ZnSnAsP (R3m) (at 600 K) was studied in r²SCAN, where its lattice thermal conductivity within one 100 nm grain (a) equals 5.5 W/(m K), its lattice thermal conductivity within one 100 nm grain (b) equals 5.5 W/(m K) and its lattice thermal conductivity within one 100 nm grain (c) equals 2.3 W/(m K).

Within r²SCAN+U, Ga₂MnO₈W (Cmmm, orthorhombic) (600 K) is found to have a lattice thermal conductivity within one 100 nm grain (a) of 3.8 W/(m K), a lattice thermal conductivity within one 100 nm grain (b) of 2.1 W/(m K) and a lattice thermal conductivity within one 100 nm grain (c) of 4.2 W/(m K).

As₂Ba₂Zn (Ibam, orthorhombic) (300 K) was studied in r²SCAN+rVV10, where its lattice thermal conductivity within one 100 nm grain (a) equals 1.2 W/(m K), its lattice thermal conductivity within one 100 nm grain (b) equals 0.91 W/(m K) and its lattice thermal conductivity within one 100 nm grain (c) equals 1.6 W/(m K).

O₈P₂SrZr (P1̄, triclinic) (600 K) was studied in r²SCAN, where its lattice thermal conductivity within one 100 nm grain (a) equals 1.4 W/(m K), its lattice thermal conductivity within one 100 nm grain (b) equals 1.1 W/(m K) and its lattice thermal conductivity within one 100 nm grain (c) equals 1.1 W/(m K).

Within r²SCAN, chalcopyrite zinc tin nitride (600 K) is found to have a lattice thermal conductivity within one 100 nm grain (a) of 12 W/(m K), a lattice thermal conductivity within one 100 nm grain (b) of 12 W/(m K) and a lattice thermal conductivity within one 100 nm grain (c) of 12 W/(m K).

Within r²SCAN, MgO₄Ru (Pnc2, orthorhombic) (300 K) is found to have a lattice thermal conductivity within one 100 nm grain (a) of 4.6 W/(m K), a lattice thermal conductivity within one 100 nm grain (b) of 6.5 W/(m K) and a lattice thermal conductivity within one 100 nm grain (c) of 8.4 W/(m K).

Within r²SCAN, O₈PbZr₃ (I4̄2m, tetragonal) (300 K) is found to have a lattice thermal conductivity within one 100 nm grain (a) of 2.2 W/(m K), a lattice thermal conductivity within one 100 nm grain (b) of 2.2 W/(m K) and a lattice thermal conductivity within one 100 nm grain (c) of 1.6 W/(m K).

Within r²SCAN+U, AgFeO₂ (silver ferrite) (C2/c, monoclinic) (600 K) is found to have a lattice thermal conductivity within one 100 nm grain (a) of 3.0 W/(m K), a lattice thermal conductivity within one 100 nm grain (b) of 3.9 W/(m K) and a lattice thermal conductivity within one 100 nm grain (c) of 4.4 W/(m K).

Within r²SCAN, Ba(AsF6)F (P-1) (at 300 K) is found to have a lattice thermal conductivity within one 100 nm grain (a) of 1.2 W/(m K), a lattice thermal conductivity within one 100 nm grain (b) of 0.55 W/(m K) and a lattice thermal conductivity within one 100 nm grain (c) of 0.67 W/(m K).

Within r²SCAN+rVV10, Ca₃SSe₂ (Immm, orthorhombic) (600 K) is found to have a lattice thermal conductivity within one 100 nm grain (a) of 3.8 W/(m K), a lattice thermal conductivity within one 100 nm grain (b) of 4.2 W/(m K) and a lattice thermal conductivity within one 100 nm grain (c) of 3.0 W/(m K).

InGeWO6 (P42nm) (at 600 K) was studied in r²SCAN+U, where its lattice thermal conductivity within one 100 nm grain (a) equals 5.3 W/(m K), its lattice thermal conductivity within one 100 nm grain (b) equals 5.3 W/(m K) and its lattice thermal conductivity within one 100 nm grain (c) equals 4.8 W/(m K).

Within r²SCAN+rVV10, P2S3 (Pmn21) (at 300 K) is found to have a lattice thermal conductivity within one 100 nm grain (a) of 6.2 W/(m K), a lattice thermal conductivity within one 100 nm grain (b) of 0.71 W/(m K) and a lattice thermal conductivity within one 100 nm grain (c) of 3.1 W/(m K).

Within r²SCAN, CuKS₃Zr (Cmcm, orthorhombic) (300 K) is found to have a lattice thermal conductivity within one 100 nm grain (a) of 3.3 W/(m K), a lattice thermal conductivity within one 100 nm grain (b) of 0.62 W/(m K) and a lattice thermal conductivity within one 100 nm grain (c) of 2.4 W/(m K).

ordered CdTe₀.₂₅S₀.₇₅ (R3m, rhombohedral) (300 K) was studied in r²SCAN+rVV10, where its lattice thermal conductivity within one 100 nm grain (a) equals 3.0 W/(m K), its lattice thermal conductivity within one 100 nm grain (b) equals 3.0 W/(m K) and its lattice thermal conductivity within one 100 nm grain (c) equals 1.4 W/(m K).

MgMn₃Te₄ (P4̄m2, tetragonal) (300 K) was studied in r²SCAN+rVV10, where its lattice thermal conductivity within one 100 nm grain (a) equals 3.3 W/(m K), its lattice thermal conductivity within one 100 nm grain (b) equals 3.3 W/(m K) and its lattice thermal conductivity within one 100 nm grain (c) equals 2.9 W/(m K).

CsGdS₂ (R3̄m, rhombohedral) (600 K) was studied in r²SCAN+rVV10, where its lattice thermal conductivity within one 100 nm grain (a) equals 1.6 W/(m K), its lattice thermal conductivity within one 100 nm grain (b) equals 1.6 W/(m K) and its lattice thermal conductivity within one 100 nm grain (c) equals 0.96 W/(m K).

Within r²SCAN, NiCr2S4 (C2/m) (at 600 K) is found to have a lattice thermal conductivity within one 100 nm grain (a) of 1.7 W/(m K), a lattice thermal conductivity within one 100 nm grain (b) of 3.1 W/(m K) and a lattice thermal conductivity within one 100 nm grain (c) of 2.4 W/(m K).

Within r²SCAN, Ta2O5 (Cmcm) (at 300 K) is found to have a lattice thermal conductivity within one 100 nm grain (a) of 8.7 W/(m K), a lattice thermal conductivity within one 100 nm grain (b) of 2.8 W/(m K) and a lattice thermal conductivity within one 100 nm grain (c) of 3.0 W/(m K).

Sr3Ga3NbSi2O14 (P321) (at 600 K) was studied in r²SCAN, where its lattice thermal conductivity within one 100 nm grain (a) equals 1.1 W/(m K), its lattice thermal conductivity within one 100 nm grain (b) equals 1.1 W/(m K) and its lattice thermal conductivity within one 100 nm grain (c) equals 1.4 W/(m K).

Cu₂MgO₄ (I4₁/amd, tetragonal) (600 K) was studied in r²SCAN, where its lattice thermal conductivity within one 100 nm grain (a) equals 14 W/(m K), its lattice thermal conductivity within one 100 nm grain (b) equals 14 W/(m K) and its lattice thermal conductivity within one 100 nm grain (c) equals 1.9 W/(m K).

B₄GaNa₃O₉ (P2₁/m, monoclinic) (600 K) was studied in r²SCAN, where its lattice thermal conductivity within one 100 nm grain (a) equals 1.1 W/(m K), its lattice thermal conductivity within one 100 nm grain (b) equals 1.8 W/(m K) and its lattice thermal conductivity within one 100 nm grain (c) equals 1.8 W/(m K).

Within r²SCAN+rVV10, CrS2 (R3m) (at 600 K) is found to have a lattice thermal conductivity within one 100 nm grain (a) of 21 W/(m K), a lattice thermal conductivity within one 100 nm grain (b) of 21 W/(m K) and a lattice thermal conductivity within one 100 nm grain (c) of 0.85 W/(m K).

Within r²SCAN, F₆IrRu (R3̄, rhombohedral) (300 K) is found to have a lattice thermal conductivity within one 100 nm grain (a) of 10 W/(m K), a lattice thermal conductivity within one 100 nm grain (b) of 10 W/(m K) and a lattice thermal conductivity within one 100 nm grain (c) of 14 W/(m K).

MgO₁₀V₄ (P1̄, triclinic) (600 K) was studied in r²SCAN+U, where its lattice thermal conductivity within one 100 nm grain (a) equals 3.0 W/(m K), its lattice thermal conductivity within one 100 nm grain (b) equals 3.8 W/(m K) and its lattice thermal conductivity within one 100 nm grain (c) equals 3.6 W/(m K).